Calculated properties

bare W(110), surface W atom (bonded to 10 W, and to Al of the adsorbate; level with the adsorbate-free surface's top heavy atom; one of 4 alike) beside the adsorbed product of the step AlMe2* → AlMe* + Me* (earlier: AlMe3 monomer dissociates at its bond to Me), coverage 0.88 per nm² by PBEsol ΔSCF on r2SCAN+rVV10 geometries (remark: its lab check passed, but had no case like this; the product may have lower forms) → W 4f7/2 BE (vs. EF, one-point calibration to experiment) 30.98 eV, W 4f7/2 binding energy shift relative to the substrate peak -0.41 eV
α-cristobalite SiO2(101) slab with single (Q3) silanols at a coverage of 4.9 nm⁻², W atom (bonded to 5 Cl, and to O of the surface) of intact adsorbed WCl5, coverage 0.61 per nm² by HSE06 ΔSCF on r2SCAN+rVV10 geometries (remark: its lab check passed, but had no case like this; its calibration, in a metal, may not carry over; about the mean of a spin-split line; less sure for a transition metal in a compound) → W 4f7/2 core ionization energy (relative to the vacuum level of the surface with no adsorbate, calibrated using one experimental peak) 41.34 eV